Task: estimate the ωB97M-V/SMD//B3LYP-D4 result for the wet-etch step in which H3PO4 in water breaks the Ge-O bond of GeF3-OSiH3 (cluster model of the oxide formed on SiGe) (3 extra explicit H2O, [etchant] = 1 M, associative pathway) (remark: this method missed its lab check).
Answer: gas-phase electronic part of the Gibbs energy barrier at 25 °C 67.8 kJ/mol, continuum solvation part of the Gibbs energy barrier at 25 °C -16.2 kJ/mol, zero-point part of the Gibbs energy barrier at 25 °C 1.1 kJ/mol, thermal enthalpy part of the Gibbs energy barrier at 25 °C -1.6 kJ/mol and entropic (-TΔS) part of the Gibbs energy barrier at 25 °C 2.5 kJ/mol

Q: What does ωB97M-V/SMD//B3LYP-D4 give for the aqueous oxidation of the Si-Si bond of Si(OH)-Si at a corner of a ten-atom cage cut from silicon and capped with H, as on a (111) face (a cluster model of silicon) by HO2⁻ (stepwise oxidative pathway, 1 M etchant, 3 added explicit waters) (remark: this method missed its lab check)?
A: The gas-phase electronic part of the Gibbs energy barrier at 25 °C is 39.5 kJ/mol, the continuum solvation part of the Gibbs energy barrier at 25 °C is -5.6 kJ/mol, the zero-point part of the Gibbs energy barrier at 25 °C is -2.9 kJ/mol, the thermal enthalpy part of the Gibbs energy barrier at 25 °C is -2.1 kJ/mol and the entropic (-TΔS) part of the Gibbs energy barrier at 25 °C is 7.1 kJ/mol.

Task: estimate the ωB97M-V/SMD//B3LYP-D4 result for the aqueous cleavage of the Si-N bond of Si(NHSiH3)2F-NHSiH3 (a cluster model of silicon nitride) by HF with H3PO4 (3 further explicit waters, etchant at 1 mol/L, its parts already together, associative path) (remark: this method missed its lab check; ωB97M-V's Si-N barriers are far below those from measured etch rates).
Answer: gas-phase electronic part of the Gibbs energy barrier at 25 °C 60.8 kJ/mol, continuum solvation part of the Gibbs energy barrier at 25 °C 32.6 kJ/mol, zero-point part of the Gibbs energy barrier at 25 °C -13.9 kJ/mol, thermal enthalpy part of the Gibbs energy barrier at 25 °C 2.6 kJ/mol and entropic (-TΔS) part of the Gibbs energy barrier at 25 °C -8.5 kJ/mol

Task: estimate the ωB97M-V/SMD//B3LYP-D4 result for the aqueous reaction Si(NHSiH3)(NH2)2-NHSiH3 + HF + H3O⁺ (Si–N cleavage, silicon nitride cluster model) (microsolvated by 3 additional H2O, c(preassociated etchant) = 1 mol/L, associative path) (remark: this method missed its lab check; probably overstates the barrier, as another protonated group would leave first; ωB97M-V's Si-N barriers are far below those from measured etch rates).
Answer: gas-phase electronic part of the Gibbs energy barrier at 25 °C 35.1 kJ/mol, continuum solvation part of the Gibbs energy barrier at 25 °C 15.0 kJ/mol, zero-point part of the Gibbs energy barrier at 25 °C -4.9 kJ/mol, thermal enthalpy part of the Gibbs energy barrier at 25 °C -7.5 kJ/mol and entropic (-TΔS) part of the Gibbs energy barrier at 25 °C 16.7 kJ/mol

Task: estimate the ωB97M-V/SMD//B3LYP-D4 result for the hydrolytic scission of the Si–Si bond of the silicon model cluster Si(SiH3)(OH)2-SiH3 in water with assistance from ethylenediamine (EDA) (3 extra explicit H2O, [etchant] = 1 M, associative pathway) (remark: this method missed its lab check).
Answer: gas-phase electronic part of the Gibbs energy barrier at 25 °C -5.8 kJ/mol, continuum solvation part of the Gibbs energy barrier at 25 °C -11.6 kJ/mol, zero-point part of the Gibbs energy barrier at 25 °C 10.9 kJ/mol, thermal enthalpy part of the Gibbs energy barrier at 25 °C -4.3 kJ/mol and entropic (-TΔS) part of the Gibbs energy barrier at 25 °C 63.3 kJ/mol

Q: What does ωB97M-V/SMD//B3LYP-D4 give for the aqueous cleavage of the Si-O bond of Si(CH=CH2)(OH)2-OSiH3 (a cluster model of a low-k film or a silane's monolayer) by HF (3 extra explicit H2O, [etchant] = 1 M, associative pathway) (remark: this method missed its lab check)?
A: The gas-phase electronic part of the Gibbs energy barrier at 25 °C is 26.7 kJ/mol, the continuum solvation part of the Gibbs energy barrier at 25 °C is -33.2 kJ/mol, the zero-point part of the Gibbs energy barrier at 25 °C is 5.4 kJ/mol, the thermal enthalpy part of the Gibbs energy barrier at 25 °C is -3.0 kJ/mol and the entropic (-TΔS) part of the Gibbs energy barrier at 25 °C is 57.5 kJ/mol.

Task: estimate the ωB97M-V/SMD//B3LYP-D4 result for the breaking of the Si–O linkage by the OH⁻ ion in water for phosphosilicate glass modeled as the SiF3-OPO(OH)2 cluster (3 extra explicit H2O, [etchant] = 1 M, associative pathway) (remark: this method missed its lab check).
Answer: gas-phase electronic part of the Gibbs energy barrier at 25 °C -18.6 kJ/mol, continuum solvation part of the Gibbs energy barrier at 25 °C 49.9 kJ/mol, zero-point part of the Gibbs energy barrier at 25 °C -3.5 kJ/mol, thermal enthalpy part of the Gibbs energy barrier at 25 °C -1.1 kJ/mol and entropic (-TΔS) part of the Gibbs energy barrier at 25 °C 1.6 kJ/mol

Q: What does ωB97M-V/SMD//B3LYP-D4 give for the aqueous cleavage of the Ge-S bond of Ge(OH)3-SGeH3 (a cluster model of sulfur-passivated germanium) by HF with H3O⁺ (microsolvated by 3 additional H2O, c(preassociated etchant) = 1 mol/L, associative path) (remark: this method missed its lab check)?
A: The gas-phase electronic part of the Gibbs energy barrier at 25 °C is -44.9 kJ/mol, the continuum solvation part of the Gibbs energy barrier at 25 °C is 43.7 kJ/mol, the zero-point part of the Gibbs energy barrier at 25 °C is 9.8 kJ/mol, the thermal enthalpy part of the Gibbs energy barrier at 25 °C is -2.9 kJ/mol and the entropic (-TΔS) part of the Gibbs energy barrier at 25 °C is 63.6 kJ/mol.

Q: What does ωB97M-V/SMD//B3LYP-D4 give for the aqueous oxidation of the Si-H bond of Si(OH)-H on an edge of a ten-atom cage cut from silicon and capped with H, as on a (100) face (a cluster model of silicon) by HO2⁻ (stepwise oxidative pathway, 1 M etchant, 3 added explicit waters) (remark: this method missed its lab check; probably too high, as this functional overestimates saddles with a long O-O bond)?
A: The gas-phase electronic part of the Gibbs energy barrier at 25 °C is 51.9 kJ/mol, the continuum solvation part of the Gibbs energy barrier at 25 °C is 13.3 kJ/mol, the zero-point part of the Gibbs energy barrier at 25 °C is -7.2 kJ/mol, the thermal enthalpy part of the Gibbs energy barrier at 25 °C is -0.8 kJ/mol and the entropic (-TΔS) part of the Gibbs energy barrier at 25 °C is 4.0 kJ/mol.

Q: What does ωB97M-V/SMD//B3LYP-D4 give for Ge–H bond scission by HF2⁻(aq) in the GeH(GeH3)F-H cluster model of germanium (direct mechanism with no adduct intermediate, 3 additional explicit waters, etchant concentration 1 mol/L) (remark: this method missed its lab check; ωB97M-V's barriers for Ge and SiGe are far above those from measured etch rates)?
A: The gas-phase electronic part of the Gibbs energy barrier at 25 °C is 24.2 kJ/mol, the continuum solvation part of the Gibbs energy barrier at 25 °C is 46.9 kJ/mol, the zero-point part of the Gibbs energy barrier at 25 °C is 0.7 kJ/mol, the thermal enthalpy part of the Gibbs energy barrier at 25 °C is 3.9 kJ/mol and the entropic (-TΔS) part of the Gibbs energy barrier at 25 °C is 45.9 kJ/mol.

Q: What does ωB97M-V/SMD//B3LYP-D4 give for acid attack by H3O⁺ on the H-rich nitride or polysilazane model cluster SiH2(NH2)-NHSiH3 in water with hydrolysis of the Si–N bond (3 extra explicit H2O, [etchant] = 1 M, associative pathway) (remark: this method missed its lab check; probably overstates the barrier, as another protonated group would leave first; rough, as its top isn't a saddle; ωB97M-V's Si-N barriers are far below those from measured etch rates)?
A: The gas-phase electronic part of the Gibbs energy barrier at 25 °C is 54.7 kJ/mol, the continuum solvation part of the Gibbs energy barrier at 25 °C is -14.7 kJ/mol, the zero-point part of the Gibbs energy barrier at 25 °C is -13.9 kJ/mol, the thermal enthalpy part of the Gibbs energy barrier at 25 °C is 2.5 kJ/mol and the entropic (-TΔS) part of the Gibbs energy barrier at 25 °C is -5.4 kJ/mol.

Task: estimate the ωB97M-V/SMD//B3LYP-D4 result for aqueous-phase scission of the indium–oxygen bond in In(OH)F(H2O)-OIn(OH)2(H2O) (a molecular model for In2O3) by H3PO4 (3 additional explicit H₂O, etchant at 1 mol L⁻¹, path starting with binding of the new group at the metal center) (remark: this method missed its lab check; the metal has fewer neighbors than in many solids, so may react far more easily than its film; the metal may hold too few waters; ωB97M-V's barriers on metals are below measured ones; forms with a further bridge, which can be much lower, were left out).
Answer: gas-phase electronic part of the Gibbs energy barrier at 25 °C 86.6 kJ/mol, continuum solvation part of the Gibbs energy barrier at 25 °C -39.4 kJ/mol, zero-point part of the Gibbs energy barrier at 25 °C -2.2 kJ/mol, thermal enthalpy part of the Gibbs energy barrier at 25 °C -2.4 kJ/mol and entropic (-TΔS) part of the Gibbs energy barrier at 25 °C 4.4 kJ/mol